First-principles data

The (001) facet of Ta10Nb in C2/m, no. 12 (21.3 Å thin film) was studied in r2SCAN meta-GGA, where its density of states within about 0.2 eV of the Fermi level equals 1.187 states/eV per atom.
Within HISS, the (110) surface of Zr2AgIn in P4/mmm (4.4 Å film) is found to have a density of states within about 0.2 eV of the Fermi level of 0.888 states/eV per atom.
Within DFT (PBEsol), the (100) surface of FePtCu2 in I-4m2 (3.7 Å film) is found to have a density of states within about 0.2 eV of the Fermi level of 0.941 states/eV per atom and a largest spin moment on one atom of 3.035 μB.
The (11-20) facet of ScNbC2 in P6_3/mmc, no. 194 (8.0 Å thin film) was studied in DFT (PBEsol), where its density of states within about 0.2 eV of the Fermi level equals 0.546 states/eV per atom.